Computed values

According to r²SCAN, a freestanding 0.47-nm-thick (112)-oriented thin film of intermetallic Al3Hf in I4/mmm (D0₂₂ (tI8) phase, 2-atomic-layer film, temperature 300 K, current flowing along [11-1]) (remark: not checked against measurements) has a ballistic conductance per width (Fermi level shifted by -0.2 eV) of 2.73 G₀/nm, a ballistic conductance per width (Fermi level shifted by -0.1 eV) of 2.14 G₀/nm, a ballistic conductance per width (Fermi level shifted by +0.1 eV) of 2.50 G₀/nm and a ballistic conductance per width (Fermi level shifted by +0.2 eV) of 2.66 G₀/nm. According to RPBE on rescaled r2SCAN geometries, a free-standing 3.05 nm thick (10-10) film of TaN in P-6m2 (24 atomic layers, unlike faces with the top one Ta-terminated, 300 K, current along [0001]) (remark: not checked against measurements) has a ballistic conductance per width of 7.21 G₀/nm, a ballistic conductance per cross-sectional area of 0.181 ×10¹⁵ S/m², a ratio to the bulk's ballistic conductance per area of 6.48 and a ratio to the bulk's conductivity (at the same constant relaxation time) of 6.43. According to RPBE on rescaled r2SCAN geometries, a free-standing 0.61 nm thick (112) film of Pt2Si in I4/mmm (3 atomic layers, 300 K, current along [1-10]) (remark: not checked against measurements) has a ballistic conductance per width of 2.44 G₀/nm, a ballistic conductance per cross-sectional area of 0.306 ×10¹⁵ S/m², a ratio to the bulk's ballistic conductance per area of 0.573 and a ratio to the bulk's conductivity (at the same constant relaxation time) of 0.308. At the RPBE on rescaled r2SCAN geometries level, a freestanding 1.32-nm-thick (110)-oriented thin film of intermetallic Os2Al3 in I4/mmm (at 300 K, for charge transport in the [1-1-1] direction in a slab of 6 atomic planes) (remark: not checked against measurements) shows a ballistic conductance per width of 7.44 G₀/nm, a ballistic conductance per cross-sectional area of 0.432 ×10¹⁵ S/m², a ratio to the bulk's ballistic conductance per area of 1.44 and a ratio to the bulk's conductivity (at the same constant relaxation time) of 1.05.